Formula, Space group, Method, Calculated band gap [eV]
CsNbTe2, P63/mmc, HSE06, 0.68